Simulation summary

formula & symmetry & theory & result \\
\hline
PbS2Sr(10-14) slab & No. 166 & r2SCAN & ionisation energy 4.51 eV \\
half-Heusler BiPdY & - & r2SCAN & V/N 24.9 Å³/atom \\